Simulation summary

[r²SCAN] trigonal intermetallic V2Ru3In (#164): net magnetic moment μ = 0.17 μB/atom
[r2SCAN+U] triclinic Y2V2O7 (yttrium vanadium oxide) (#2) (remark: the magnetic order is undecided): net magnetic moment μ = 0.18 μB/atom
[r²SCAN] tetragonal intermetallic Mn5ZnGa4 (#123): density = 7.30 g/cm^3, energy relative to competing phases = 11 meV atom⁻¹, cohesive energy = 3.10 eV per atom, N(E_F) = 0.47 per eV per atom
[HSE06, with r2SCAN's spin-orbit correction] monoclinic Ag2Ga2Se3S (#5): calculated band gap E_g in the photovoltaic cell = 1.56 eV
[r²SCAN] Mn2Fe3Al3 (Immm): calculated electronic band gap = 0.00 eV
[r²SCAN] orthorhombic intermetallic BaAg2In5(101) surface (#71): work function Φ = 3.39 eV
[r²SCAN] orthorhombic intermetallic Hf3Cr2Ga6 (#59): modulus of elasticity in shear = 72.6 GPa, Young's modulus E = 179 GPa
[r²SCAN] rhombohedral intermetallic MnAl5(01-12) surface (#167): surface energy per unit area = 1.16 J m⁻²